[LAK ΔSCF on r²SCAN geometries] amorphous In-Zn oxide (In:Zn = 5:1), In atom (with a share of the trapped electrons; neighbours O at 2.13, 2.15, 2.34 and 2.54 Å; nearest metal In at 2.93 Å; 1.7 Å from the defect) at an O vacancy holding one H (charge -1; as H on metal; the missing O was bonded to 3 In; nearest metals In at 1.7 Å, In at 1.9 Å, In at 2.3 Å, Zn at 3.0 Å and In at 3.8 Å) (remark: not checked against measurements; a learned potential made the glass; it may ionize in a larger cell; metals trap two of the electrons, and in HSE06 such forms are almost never as stable as charge +1; without the cell's charged background, about 0.2 eV higher per unit of positive charge): In 3d chemical shift in binding energy, referenced to the average of all In sites in the defect-free film = -0.54 eV
[r²SCAN ΔSCF] monoclinic gallium oxide, Li_Ga–In_Ga, charge -2, on the Ga site with 6 O at 1.94 to 2.07 Å, atom: In with 6 O at 2.10 to 2.22 Å, part of the defect (remark: such values missed their lab check, which had only other elements): In 3d core-level binding energy shift relative to substitutional In on the Ga site in charge state 0 = -0.91 eV, initial-state contribution to the In 3d core-level shift relative to substitutional In on the Ga site in charge state 0 = -0.92 eV, final-state contribution to the In 3d core-level shift relative to In on the Ga site in charge state 0 = 0.01 eV
[r²SCAN ΔSCF] amorphous In-Zn oxide (In:Zn = 2:1), In atom (neighbours O at 2.07, 2.07, 2.12 and 2.17 Å; H at 1.88 Å; nearest metal In at 3.14 Å; 1.88 Å from the defect) at an O vacancy holding one H (charge +1; as H on metal; the missing O was bonded to 3 In; nearest metals In at 2.1 Å, In at 2.2 Å, In at 2.5 Å, Zn at 3.1 Å and Zn at 3.1 Å) (remark: not checked against measurements; a learned potential made the glass; without the cell's charged background, about 0.2 eV higher per unit of positive charge): In 3d chemical shift in binding energy, referenced to the average of all In sites in the defect-free film = -0.05 eV
[HSE06 ΔSCF on r²SCAN geometries] amorphous indium gallium zinc oxide with an atomic ratio of In:Ga:Zn = 1:2:1, In atom (with a share of the trapped electrons; neighbours O at 2.25, 2.26, 2.29 and 2.61 Å; nearest metal Ga at 2.73 Å; 2.8 Å from the defect) at interstitial H (charge -1; as a hydroxyl; nearest metals Ga at 2.5 Å, Ga at 2.5 Å, Ga at 2.8 Å, In at 2.8 Å and In at 3.0 Å) (remark: not checked against measurements; a learned potential made the glass; it may ionize in a larger cell; metals trap two of the electrons, and in HSE06 such forms are almost never as stable as charge +1; includes a lasting rearrangement of the glass; without the cell's charged background, about 0.2 eV higher per unit of positive charge): In 3d chemical shift in binding energy, referenced to the average of all In sites in the defect-free film = -0.43 eV
[LAK ΔSCF on r²SCAN geometries] amorphous indium zinc oxide with an atomic In:Zn ratio of 1:2, In atom (with a share of the trapped electrons; neighbours O at 2.14, 2.22, 2.24 and 2.46 Å; nearest metal Zn at 2.69 Å; 2.37 Å from the defect) at an O vacancy (charge 0; the missing O was bonded to 1 In and 3 Zn; nearest metals Zn at 1.7 Å, In at 2.4 Å, Zn at 2.4 Å, Zn at 2.7 Å and Zn at 3.0 Å) (remark: not checked against measurements; a learned potential made the glass): In 3d chemical shift in binding energy, referenced to the average of all In sites in the defect-free film = 0.04 eV
[HSE06 ΔSCF on r²SCAN geometries] amorphous indium gallium zinc oxide with an atomic ratio of In:Ga:Zn = 2:1:3, metal with a share of the trapped electrons at an O vacancy (charge 0) (remark: not checked against measurements; a learned potential made the glass; some sites may ionize in a larger cell; some sites include a lasting rearrangement of the glass): average In 3d binding energy shift for 24 sites occupied by In, with respect to the In average in the defect-free film = -0.49 eV, In 3d CLS (min. of 24 In sites, site BE minus average In BE in the defect-free film) = -0.91 eV, highest In 3d core-level shift among 24 In sites, relative to the mean In 3d binding energy of the defect-free film = 0.01 eV, site-to-site variation (1σ) in the In 3d core-level shift across the 24 sites where the atom in question is In = 0.27 eV, In 3d core-level shift (CLS) averaged over the 4 sites with 3 O as bonded neighbours and referenced to the mean In binding energy in the defect-free film = -0.40 eV, In 3d core-level shift (CLS) averaged over the 15 sites with 4 O as bonded neighbours and referenced to the mean In binding energy in the defect-free film = -0.46 eV
[HSE06 ΔSCF on r²SCAN geometries] amorphous indium gallium zinc oxide with an atomic ratio of In:Ga:Zn = 2:3:1, In atom (with a share of the trapped electrons; neighbours O at 2.13, 2.16, 2.41 and 2.50 Å; nearest metal In at 2.92 Å; 2.57 Å from the defect) at interstitial H (charge -1; as a hydroxyl; nearest metals Ga at 2.4 Å, Ga at 2.5 Å, In at 2.6 Å, Ga at 2.7 Å and In at 2.9 Å) (remark: not checked against measurements; a learned potential made the glass; it may ionize in a larger cell; metals trap two of the electrons, and in HSE06 such forms are almost never as stable as charge +1; without the cell's charged background, about 0.2 eV higher per unit of positive charge): In 3d chemical shift in binding energy, referenced to the average of all In sites in the defect-free film = -0.68 eV
[PBEsol ΔSCF on HSE06 geometries] a-HfO2/a-In3GaZn2O8 stack, In atom (bonded to 5 O at 2.04 to 2.34 Å; 2.2 Å from the defect's centre; 3.1 Å into the amorphous In3GaZn2O8 from the interface) at an O vacancy (charge +2; 4.0 Å into the amorphous In3GaZn2O8 from the interface) in a stack (remark: atoms' shifts narrowly missed their lab check; one small model of the interface; atoms move off their sites; the defect has rebonded away from its first site): In 3d chemical shift relative to the same atom in the absence of the defect = 0.43 eV, In 3d initial-state shift referenced to the same atom without the defect = 0.43 eV, In 3d ΔBE, final-state part (with defect minus without, same atom) = 0.00 eV
[r²SCAN ΔSCF] amorphous indium gallium zinc oxide with an atomic ratio of In:Ga:Zn = 4:1:1, In atom (neighbours O at 2.10, 2.12, 2.15 and 2.23 Å; H at 1.84 Å; nearest metal In at 3.17 Å; 1.84 Å from the defect) at an O vacancy holding two H (charge 0; as two H on metals; the missing O was bonded to 3 In and 1 Zn; nearest metals In at 2.2 Å, Zn at 2.2 Å, In at 2.3 Å, In at 2.5 Å and Ga at 3.2 Å) (remark: not checked against measurements; a learned potential made the glass): In 3d chemical shift in binding energy, referenced to the average of all In sites in the defect-free film = 0.18 eV
[r²SCAN ΔSCF] amorphous indium gallium zinc oxide with an atomic ratio of In:Ga:Zn = 5:1:6, In atom (with a share of the trapped electrons; neighbours O at 2.15, 2.17, 2.18, 2.22 and 2.29 Å; nearest metal In at 2.94 Å; 1.89 Å from the defect) at an O vacancy with one H 2.5 Å away (charge -1; as H on metal; the missing O was bonded to 2 In and 2 Zn; the metals nearest to the vacant site are In at 1.6 Å, In at 1.9 Å, In at 2.5 Å, Zn at 2.5 Å and Zn at 2.8 Å) (remark: not checked against measurements; a learned potential made the glass; it may ionize in a larger cell; metals trap two of the electrons, and in HSE06 such forms are almost never as stable as charge +1; includes a lasting rearrangement of the glass; without the cell's charged background, about 0.2 eV higher per unit of positive charge): In 3d chemical shift in binding energy, referenced to the average of all In sites in the defect-free film = -0.52 eV
[HSE06 ΔSCF on r²SCAN geometries] amorphous In-Ga-Zn oxide (In:Ga:Zn = 10:1:1), nearest metal to an H on metal at an O vacancy holding one H (charge -1; with two electrons trapped on metals) (remark: not checked against measurements; a learned potential made the glass; without the cell's charged background, about 0.2 eV higher per unit of positive charge; most sites may ionize in a larger cell; some sites aren't minima in HSE06; some sites include a lasting rearrangement of the glass; most sites are probably less stable than at charge +1): average In 3d binding energy shift for 17 sites occupied by In, with respect to the In average in the defect-free film = 0.01 eV, In 3d CLS (min. of 17 In sites, site BE minus average In BE in the defect-free film) = -0.42 eV, highest In 3d core-level shift among 17 In sites, relative to the mean In 3d binding energy of the defect-free film = 0.43 eV, ΔE_B(In 3d) averaged over the 11 sites with a first coordination shell of 4 O and 1 H, measured from the mean In value in the film without defects = 0.08 eV, ΔE_B(In 3d) averaged over the 6 sites with a first coordination shell of 5 O and 1 H, measured from the mean In value in the film without defects = -0.12 eV
[LAK ΔSCF on r²SCAN geometries] glassy In2O3, In atom (neighbours O at 2.05, 2.11, 2.16 and 2.19 Å; H at 1.88 Å; nearest metal In at 3.25 Å; 1.88 Å from the defect) at interstitial H (charge -1; as H on metal; nearest metals In at 1.9 Å, In at 2.7 Å, In at 2.9 Å, In at 3.1 Å and In at 3.2 Å) (remark: not checked against measurements; a learned potential made the glass; usually not the lowest form at this charge; without the cell's charged background, about 0.2 eV higher per unit of positive charge): In 3d chemical shift in binding energy, referenced to the average of all In sites in the defect-free film = -0.48 eV
[r²SCAN ΔSCF on HSE06 geometries] amorphous Al2O3 on amorphous InGaZn4O7, In atom (bonded to 6 O at 2.15 to 2.41 Å; bonded to the added O; 0.6 Å into the amorphous InGaZn4O7 from the interface) at interstitial O (charge 0; 2.5 Å into the amorphous InGaZn4O7 from the interface) in a stack (remark: atoms' shifts narrowly missed their lab check; one small model of the interface; includes a wider rearrangement of the stack; atoms move off their sites): In 3d core-electron binding energy shift (ΔCEBE), zeroed at the interior average of the amorphous InGaZn4O7 film without the defect = 0.35 eV
[HSE06 ΔSCF] amorphous Al2O3 on amorphous In3GaZn2O8, In atom (bonded to 5 O at 2.20 to 2.46 Å and 1 Al at 2.89 Å; 1.8 Å from the defect's centre; 1.0 Å into the amorphous In3GaZn2O8 from the interface) at an O vacancy (charge 0; 0.6 Å into the amorphous In3GaZn2O8 from the interface) in a stack (remark: atoms' shifts narrowly missed their lab check; one small model of the interface): In 3d core-electron binding energy shift (ΔCEBE), zeroed at the interior average of the amorphous In3GaZn2O8 film without the defect = -0.24 eV
[r²SCAN ΔSCF] amorphous indium gallium zinc oxide with an atomic ratio of In:Ga:Zn = 3:2:1, In atom (with a share of the trapped electrons; neighbours O at 2.11, 2.22 and 2.25 Å; nearest metal In at 2.92 Å; 2.64 Å from the defect) at interstitial H (charge -1; as a hydroxyl; nearest metals Ga at 2.3 Å, Ga at 2.5 Å, In at 2.6 Å, In at 3.1 Å and In at 3.2 Å) (remark: not checked against measurements; a learned potential made the glass; metals trap two of the electrons, and in HSE06 such forms are almost never as stable as charge +1; includes a lasting rearrangement of the glass; without the cell's charged background, about 0.2 eV higher per unit of positive charge): In 3d chemical shift in binding energy, referenced to the average of all In sites in the defect-free film = -0.24 eV
[LAK ΔSCF on r²SCAN geometries] amorphous In-Ga-Zn oxide (In:Ga:Zn = 3:1:1), In atom (with a share of the trapped electrons; neighbours O at 2.05, 2.14, 2.26 and 2.26 Å; nearest metal In at 3.01 Å; 1.89 Å from the defect) at an O vacancy (charge 0; the missing O was bonded to 3 In; nearest metals In at 1.7 Å, In at 1.9 Å, In at 2.0 Å, In at 3.6 Å and Zn at 3.7 Å) (remark: not checked against measurements; a learned potential made the glass): In 3d chemical shift in binding energy, referenced to the average of all In sites in the defect-free film = -0.07 eV
[r²SCAN ΔSCF] amorphous indium gallium oxide with an atomic In:Ga ratio of 2:1, In atom (neighbours O at 2.09, 2.14, 2.17, 2.20 and 2.36 Å; H at 1.95 Å; nearest metal Ga at 3.06 Å; 1.95 Å from the defect) at an O vacancy holding one H (charge +1; as H on metal; the missing O was bonded to 4 In; nearest metals In at 2.2 Å, In at 2.2 Å, In at 2.5 Å, In at 2.6 Å and Ga at 3.6 Å) (remark: not checked against measurements; a learned potential made the glass; without the cell's charged background, about 0.2 eV higher per unit of positive charge): In 3d chemical shift in binding energy, referenced to the average of all In sites in the defect-free film = 0.22 eV
[r²SCAN ΔSCF on HSE06 geometries] a-Al2O3/a-InGaZnO4 stack, In atom (bonded to 5 O at 2.15 to 2.32 Å and 1 N at 2.27 Å; bonded to the added N; 1.1 Å into the amorphous InGaZnO4 from the interface) at an O vacancy with added N (charge +1; 0.1 Å into the amorphous InGaZnO4 from the interface) in a stack (remark: atoms' shifts narrowly missed their lab check; one small model of the interface; includes a wider rearrangement of the stack): In 3d chemical shift relative to the same atom in the absence of the defect = 0.14 eV
[HSE06 ΔSCF on r²SCAN geometries] amorphous indium gallium oxide with an atomic In:Ga ratio of 1:1, In atom (with a share of the trapped electrons; neighbours O at 2.21, 2.21, 2.24 and 2.50 Å; H at 2.03 Å; nearest metal Ga at 2.71 Å; 1.71 Å from the defect) at an O vacancy with one H 2.1 Å away (charge -1; as H on metal; the missing O was bonded to 1 In and 2 Ga; the metals nearest to the vacant site are Ga at 1.4 Å, In at 1.7 Å, Ga at 2.5 Å, Ga at 3.4 Å and Ga at 3.4 Å) (remark: not checked against measurements; a learned potential made the glass; the structure isn't a minimum in HSE06; metals trap two of the electrons, and in HSE06 such forms are almost never as stable as charge +1; without the cell's charged background, about 0.2 eV higher per unit of positive charge): In 3d chemical shift in binding energy, referenced to the average of all In sites in the defect-free film = -0.37 eV
[r²SCAN ΔSCF] amorphous indium zinc oxide with an atomic In:Zn ratio of 1:3, In atom (with a share of the trapped electrons; neighbours O at 2.12, 2.23, 2.26, 2.26 and 2.45 Å; nearest metal In at 3.04 Å; 2.0 Å from the defect) at an O vacancy (charge 0; the missing O was bonded to 2 In and 2 Zn; nearest metals In at 1.5 Å, In at 2.0 Å, Zn at 2.5 Å, Zn at 2.9 Å and Zn at 3.0 Å) (remark: not checked against measurements; a learned potential made the glass; includes a lasting rearrangement of the glass): In 3d chemical shift in binding energy, referenced to the average of all In sites in the defect-free film = -0.21 eV
[PBEsol ΔSCF on r²SCAN geometries] zinc-blende indium phosphide, V_P–C_P, charge +2, atom: In with 1 C at 2.17 Å, 2 P at 2.55 Å and 1 In at 3.38 Å, 2.2 Å from the defect (remark: such values missed their lab check, which had only other elements; one k-point can split like atoms by about 0.3 eV): change in indium 3d binding energy from its perfect-crystal value = 0.68 eV
[HSE06 ΔSCF on r²SCAN geometries] amorphous In-Ga-Zn oxide (In:Ga:Zn = 2:1:1), In atom (with a share of the trapped electrons; neighbours O at 2.15 and 2.55 Å; H at 2.34 Å; nearest metal Zn at 2.95 Å; 2.34 Å from the defect) at an O vacancy with one H 3.7 Å away (charge -1; as H on metal; the missing O was bonded to 1 In, 1 Ga and 1 Zn; the metals nearest to the vacant site are In at 2.2 Å, In at 2.6 Å, Ga at 3.3 Å, Zn at 3.6 Å and Ga at 3.8 Å) (remark: not checked against measurements; a learned potential made the glass; it may ionize in a larger cell; metals trap two of the electrons, and in HSE06 such forms are almost never as stable as charge +1; includes a lasting rearrangement of the glass; without the cell's charged background, about 0.2 eV higher per unit of positive charge): In 3d chemical shift in binding energy, referenced to the average of all In sites in the defect-free film = -0.60 eV
[PBEsol ΔSCF on r²SCAN geometries] wurtzite zinc oxide (P6_3mc), Li_Zn–In_Zn, charge 0, atom: In with 4 O at 2.02 to 2.10 Å, part of the defect (remark: such values missed their lab check, which had only other elements): In 3d core-level binding energy shift relative to substitutional In on the Zn site in charge state +1 = -0.49 eV
[HSE06 ΔSCF on r²SCAN geometries] amorphous In-Ga-Zn oxide (In:Ga:Zn = 1:3:2), In atom (with a share of the trapped electrons; neighbours O at 2.13, 2.17 and 2.17 Å; nearest metal In at 2.90 Å; 3.88 Å from the defect) at interstitial H (charge -1; as a hydroxyl; nearest metals Zn at 2.6 Å, Zn at 2.7 Å, Ga at 2.7 Å, In at 2.8 Å and Ga at 2.9 Å) (remark: not checked against measurements; a learned potential made the glass; metals trap two of the electrons, and in HSE06 such forms are almost never as stable as charge +1; without the cell's charged background, about 0.2 eV higher per unit of positive charge): In 3d chemical shift in binding energy, referenced to the average of all In sites in the defect-free film = -0.28 eV